DFT results

HfSiO4 (space group P21/m); PBEsol; average distance from Si to its 7 nearest neighbors 2.115 Å